First-principles data

amorphous Si₃N₄, surface groups: 4.3 NH₂/nm² + 4.3 NH/nm², reaction N-H* + Hf(NMe2)4 → N-Hf(NMe2)3* + HNMe2 (Hf(NMe2)4 = tetrakis(dimethylamido)hafnium) at a full inhibitor layer of phenol (bound by phenol → C6H5O* + H*; 1.7 per nm²), 1.16 nm² surface unit cell
functional: optB88-vdW//r²SCAN+rVV10
remark: not checked against measurements; its edge-sharing tetrahedra may be unusually reactive; one patch of a glass that a learned potential made; the slab has a lower form
E_TS relative to the separated reactants: -0.46 eV
ΔE‡ (from the adsorbed state): 0.95 eV
change in transition-state energy due to the inhibitor (inhibited − uninhibited, most favorable site on each): 0.48 eV
reaction energy with the products still adsorbed, referenced to the separated reactants: -1.01 eV
overall energy change of reaction from isolated reactants to isolated products: -1.00 eV